{"formula": "Pt3S2Te3Se", "case": "sheet", "xc": "DFT-PBEsol", "alloy formation energy referenced to the corresponding Pt3S2Se4 and Pt3S2Te4 sheets [meV/atom]": 8.078}